Computed values

- adsorbed zinc cluster of 5 atoms on single-layer MoSe2, lowest-energy non-flat-lying structure: r2SCAN+rVV10 shortest intracluster Zn–Zn distance 2.55 angstrom, closest contact with a surface Se atom 3.01 angstrom, Q_Bader of the cluster 0.32 e, μ_spin(cluster), Hirshfeld 0.0 μB, adhesion energy of the cluster to the support, without cluster relaxation energy (positive = attractive) 0.92 eV
- Zn_2/4H-SiC(0001) with each topmost Si atom capped by one H, most stable isomer lying flat on the surface: r2SCAN+rVV10 shortest intracluster Zn–Zn distance 2.86 angstrom, closest contact with a surface H atom 3.01 angstrom, Q_Bader of the cluster 0.04 e, μ_spin(cluster), Hirshfeld 0.0 μB, adhesion energy of the cluster to the support, without cluster relaxation energy (positive = attractive) 0.24 eV